| Compound | Space group | Case | Method | V$_{0}$ (LDA) [A^3/atom] | Formation energy in the local density approximation [eV per atom] |
|---|---|---|---|---|---|
| double perovskite Ba$_{2}$YTaO$_{6}$ | Fm$\bar{3}$m | compare: mixture | LDA | 14.51 | -3.536 |